First-principles data

[ωB97M-V//PBE0-D3(BJ)] the gas-phase reaction TiH(NEtMe)3 → Ti(NEtMe)2 + HNEtMe (remark: not checked against measurements; unsure, as CCSD(T) disagrees): reaction enthalpy at 298 K = 231.0 kJ/mol, Gibbs energy of reaction at 298 K and 1 bar = 169 kJ/mol, Gibbs energy of reaction at 500 K and 1 bar = 125 kJ/mol, Gibbs energy of reaction at 700 K and 1 bar = 82 kJ/mol
[r²SCAN-D4//PBE0-D3(BJ)] gas-phase reaction SeI2 + NH3 → SeI(NH2) + HI (remark: not checked against measurements; the saddle lies below the separated products; the barrier from the reactants' complex may be much higher): activation enthalpy at 298 K (one step, from separated reactants) = 52.0 kJ/mol
[rev-vdW-DF2] bare AlN(10-10), band of the symmetric C-H stretch of CH3 bonded to Al and Si (one mode per cell) at the reacting site after the step SiMe3(NMe2) → SiMe3* + NMe2*, 0.9 nm² cell (remark: the product may have lower forms): harmonic wavenumber = 2850 cm-1
[r2SCAN] Ru-for-Ta substitution in amorphous Ir45Ta55, mean over sites (remark: not checked against measurements; a learned potential made the glass; only 2 sites gave a value): substitution energy (against bulk Ru and bulk Ta) = -0.20 eV
[transition-state theory on r²SCAN+rVV10] clean p(2×2)-reconstructed Si(100) surface with asymmetric dimers, (tert-butyl)phosphine adsorbed, 1.18 nm² cell, gas at 10 Pa: log10 of the equilibrium fractional coverage by the intact molecule, ignoring reactions (250 °C) = 0.0
[r2SCAN] InGaZnO4 (space group P2/m), Al(Ga)–F(i) complex, with its cations ordered, in its lowest form at each charge (remark: not checked against measurements): relaxation volume (charge -1, Fermi level at the valence band top) = 3.0 Å³, relaxation volume (charge -1, Fermi level at the conduction band bottom) = -0.1 Å³, slope of the formation energy with tensile biaxial strain in the (001) plane (charge -1, Fermi level at the valence band top) = -201 meV/%, slope of the formation energy with tensile strain under uniaxial stress along [100] (charge -1, Fermi level at the valence band top) = -32 meV/%
[ωB97M-V//ωB97X-D3(BJ)] the gas-phase dissociative ionization e⁻ + SnMe(NMe2)3 → Sn(NMe2)3 + CH3⁺ + 2 e⁻ (remark: not checked against measurements): thermochemical threshold energy at 0 K = 12.46 eV
[r²SCAN+rVV10] (Sc + Sb)-doped rutile TiO2 (8-f.u. cell, Ti sites substituted with 2 Sc and 2 Sb), lowest arrangement found, stress-free, space group C2/m (remark: not checked against measurements): share of O in the valence band edge = 0.99, share of Ti in the conduction band edge = 0.56, share of O in the conduction band edge = 0.19, share of Sb in the conduction band edge = 0.17, share of Sc in the conduction band edge = 0.08
[r²SCAN+rVV10] polar orthorhombic HfO2 whose cation sites are 12.5% Al and 6.25% Si, with 3.12% of the O sites vacant to compensate, stress-free, one quasi-random Hf26Al4Si2O62 cell: mean Bader charge of Al = 2.59 e, mean Bader charge of Hf = 2.72 e, mean Bader charge of Si = 3.31 e, mean Bader charge of O = -1.41 e
[harmonic transition-state theory on RPBE//rev-vdW-DF2] CH2CO* + O* → CHCO* + OH* on Ru(10-15) (remark: a lower path, on which other bonds change too, may exist): log10 of the forward rate constant in s⁻¹ (200 °C, per site at unit coverages) = -4.0, log10 of the forward rate constant in s⁻¹ (300 °C, per site at unit coverages) = -1.0, log10 of the forward rate constant in s⁻¹ (400 °C, per site at unit coverages) = 1.1, log10 of the backward rate constant in s⁻¹ (300 °C, per site at unit coverages) = -2.3
[rev-vdW-DF2] the reaction CoCp(CO)2* → CoCp(CO)* + CO* on Co/Si-terminated CoSi(100): Co-C distance in the transition state (breaking bond) = 2.40 Å, magnitude of the transition state's imaginary frequency (rigid slab) = 59 cm-1, net Bader charge on the adsorbate in the transition state = -0.46 e, zero-point correction to the forward barrier = -0.07 eV
[transition-state theory with Eckart tunneling on PW6B95-D3(BJ)//ωB97X-D3(BJ)] bimolecular gas-phase exchange RuF5 + SiH2Cl2 → RuHF4 + SiHCl2F (remark: not checked against measurements; overstated, as the saddle lies below the reactants): log10 of the rate constant in cm³ molecule⁻¹ s⁻¹ (100 °C, high-pressure limit) = -9.6, log10 of the rate constant in cm³ molecule⁻¹ s⁻¹ (200 °C, high-pressure limit) = -9.9, log10 of the rate constant in cm³ molecule⁻¹ s⁻¹ (300 °C, high-pressure limit) = -10.6, log10 of the rate constant in cm³ molecule⁻¹ s⁻¹ (400 °C, high-pressure limit) = -11.2
[LAK on r²SCAN geometries] amorphous 3:1:1 indium-gallium-zinc oxide, In atom (bonded to 5 O at 2.06 to 2.21 Å), defect-free, quenched sample 4 (remark: such values missed their lab check, which had only other elements; a learned potential made the glass): quadrupole coupling C_Q of ¹¹⁵In = 209 MHz
[r2SCAN] [1-210](10-15) STGB of hcp Re (remark: not checked against measurements; may depend on the cell's size): work of separation to the crystal's plain, relaxed faces = 5.17 J/m²
[PBEsol] polar orthorhombic (Pca21) Hf0.5Zr0.5O2 with Gd on 12.5% of the cation sites and compensating vacancies on 3.12% of the O sites, stress-free, one quasi-random Hf14Zr14Gd4O62 cell (remark: not checked against measurements): Hill bulk modulus = 199 GPa, Hill shear modulus = 84 GPa
[PBE0-D3(BJ)/SMD//B3LYP-D4 with no outer waters] aqueous conversion of [Zn(C2O4)(H2O)4] (octahedral, singlet, ligand bound by 2 carboxyl O) to [Zn(C2O4)(H2O)2] (tetrahedral, singlet, ligand bound by 2 carboxyl O), balanced by liquid water; ligand, in any protonation state: oxalate (remark: not checked against measurements): standard Gibbs energy change at 25 °C = 15.4 kJ/mol
[HISS] V_O defect in the interface region of a-HfO2 on a-SiO2, 2.0 Å into the amorphous HfO2 from interface 1, total charge 0, reaction: among the atoms of the O vacancy + H2, a step that breaks Hf-H, Hf-O, Hf-H, Hf-O, Hf-O and Hf-H and forms Hf-O, Hf-H, Hf-O, Hf-O, Hf-O, Hf-O, Hf-H, Hf-H and O-Si (remark: one path at one site in one model; may include a change elsewhere in the stack; not checked against measurements): energy of the final state relative to the neutral site alone and H2 in the gas = -0.92 eV
[r²SCAN-D4/SMD//B3LYP-D4] splitting of the germanium–hydrogen bond of Ge(SiH3)3–H (a cluster mimicking SiGe) by solvent water, 3 further explicit waters, in pure water, direct path with no adduct (remark: this method missed its lab check; the change with temperature is unreliable; ωB97M-V's barriers for Ge and SiGe are far above those from measured etch rates): log10 of the Eyring rate per bond in s⁻¹ (80 °C, in pure water) = -15.2, log10 of the Eyring rate per bond in s⁻¹ (160 °C, in pure water) = -11.3
[PBEsol (partly with r²SCAN force constants) + T-matrix and Boltzmann transport] Ge-I, Br(Ge), charge +1, no free-carrier scattering, 1e20 defects/cm³ (remark: the same calculation in r2SCAN missed its lab check on dopants that give free carriers; rough, as its electronic state depends on the k-points; the host's gap nearly or wholly closes in this functional): mean phonon-defect scattering rate from the mass change alone (0.5 THz) = 0.00014 ns⁻¹, mean phonon-defect scattering rate from the mass change alone (1 THz) = 0.0028 ns⁻¹, mean phonon-defect scattering rate from the mass change alone (1.5 THz) = 0.027 ns⁻¹, mean phonon-defect scattering rate from the mass change alone (2 THz) = 0.23 ns⁻¹, mean phonon-defect scattering rate from the mass change alone (3 THz) = 0.32 ns⁻¹, mean phonon-defect scattering rate from the mass change alone (4 THz) = 0.085 ns⁻¹
[r²SCAN+rVV10//rev-vdW-DF2] the reaction MoOF3* → MoF3* + O* on Mo(111) (remark: this method puts whole depositions too far uphill): reaction energy (each species adsorbed separately) = -0.33 eV
[r²SCAN+rVV10] ZrO2 (polar orthorhombic Pca2₁) doped with Sc on 6.25% of the cation sublattice and charge-balanced by vacancies on 1.56% of O sites, (001) film at +3% biaxial strain, one quasi-random Zr30Sc2O63 cell, single domain, axis 1 the long one and 3 along the polarization as counted from fluorite (remark: not checked against measurements): elastic constant C11 = 165 GPa, elastic constant C22 = 328 GPa, elastic constant C33 = 326 GPa, elastic constant C23 = 97 GPa, elastic constant C13 = 47 GPa, elastic constant C12 = 29 GPa
[optB88-vdW//rev-vdW-DF2] CH2CHCHO* + O* → CH2CHCO* + OH* on Rh(111) (remark: not checked against measurements): reaction energy (each species adsorbed separately) = 0.09 eV
[B2GP-PLYP-D3(BJ)//ωB97X-D3(BJ)] dissociative electron attachment to gas-phase BrCN yielding Br⁻ and CN, parent molecule: cyanogen bromide (remark: not checked against measurements): thermochemical threshold energy at 0 K = 0.65 eV
[PBEsol at r²SCAN's lattice] wurtzite GaN (space group P63mc), In on Ga's site next to interstitial H, charge +1, Cs symmetry, local vibrational mode: the highest of 6, mainly a stretch of N-H: harmonic wavenumber = 3084 cm-1